Q: What does Boltzmann transport at a constant relaxation time (r2SCAN's bands fitted to HSE06's, with spin-orbit coupling) give for InSbSe4 (space group #10) (temperature: 900, bands: hse06, doping: 20)?
A: The S (n-type, 10²⁰ cm⁻³, 900 K, constant τ) is -121 μV K⁻¹, the electron conductivity effective mass m*c (n = 10²⁰ cm⁻³, T = 900 K) is 0.49 m_0, the complexity factor Nv*K* at an electron doping level of 10²⁰ cm⁻³ and T = 900 K is 1.3, the maximum n-type power factor at 900 K (τ = 10 fs) is 17.9 μW/(cm K²), the n-type PF_max (best axis, 900 K, τ = 10 fs) is 27.9 μW/(cm K²) and the n-type power factor anisotropy at 900 K (best-axis peak over worst-axis value at the same doping) is 2.9.